Calculations on the vacancy–Ge complex (VC–GeSi) in 4H-SiC (4H polytype, charge +1, spin 1/2, on the hexagonal site of Si and the quasi-cubic site of C, about Cs symmetry, nucleus: Si with 4 C at 1.87 to 1.88 Å, 3.07 Å from the atom with the most spin) with HSE06 yield a ∫(ρ↑ − ρ↓) dV over the atom's Voronoi cell of 0.006 electrons, a s contribution to the site's PAW-sphere spin magnetisation of 0.001 electrons and a net p-electron spin within the atom's projector augmented-wave sphere of 0.003 electrons.
With r²SCAN on HSE06 geometries, we obtain for the H–Si complex (H_i–Si_Hf) in baddeleyite-type HfO2 (charge 0, spin 1/2, about C1 symmetry, nucleus: Hf with 7 O at 2.04 to 2.24 Å, 3.37 Å from the atom with the most spin) (remark: this charge is never the stable one) a ∫(ρ↑ − ρ↓) dV over the atom's Voronoi cell of 0.007 electrons.
With r²SCAN on HSE06 geometries, we obtain for the P–Ge complex (PSi–GeSi) in α-quartz SiO2 (charge 0, spin 1/2, about C1 symmetry, nucleus: O with 1 Si at 1.61 Å and 1 Ge at 1.83 Å, 1.83 Å from the atom with the most spin) (remark: this charge is never the stable one) a ∫(ρ↑ − ρ↓) dV over the atom's Voronoi cell of 0.181 electrons.
With r²SCAN on HSE06 geometries, we obtain for a vacancy on the Ga sublattice (VGa) in GaP (charge 0, spin 3/2, about Td symmetry, nucleus: Ga with 4 P at 2.36 to 2.38 Å, 2.36 Å from the atom with the most spin, mean of 12 alike) a ∫(ρ↑ − ρ↓) dV over the atom's Voronoi cell of 0.013 electrons.